Within harmonic transition-state theory on rev-vdW-DF2, the surface reaction MoOCl4_ads → MoOCl3_ads + Cl_ads on Mo(110) with 14.3 × 10¹⁴ cm⁻² of preadsorbed Al (surface cell area 1.12 nm²) (remark: this method missed its lab check on clean surfaces' barriers; it may split as it lands; may be too fast, as any rise to the separated fragments isn't counted) is found to have a log10(k1/s⁻¹), forward step, T = 200 °C of 10.5, a log10(k1/s⁻¹), forward step, T = 300 °C of 10.8 and a log10(k1/s⁻¹), forward step, T = 400 °C of 11.0.
the reaction Ru(PhEt)(chd)* → Ru(chd)* + PhEt* on Ru(10-11) (PhEt: ethylbenzene, chd: 1,3-cyclohexadiene) was studied in harmonic transition-state theory on optB88-vdW//rev-vdW-DF2 (remark: the same calculation in rev-vdW-DF2 missed its lab check on barriers; an adsorbed state has a lower form, perhaps behind a barrier; the path may rise further; only an estimate, as no saddle converged), where its log10(k1/s⁻¹), forward step, T = 200 °C equals 5.4, its log10(k1/s⁻¹), forward step, T = 300 °C equals 6.7 and its log10(k1/s⁻¹), forward step, T = 400 °C equals 7.7.